Calculated properties

Compound	Space group	Functional	E_f [eV per atom]
Cu3AgSb4S8	No. 6	GGA-PBEsol	-0.27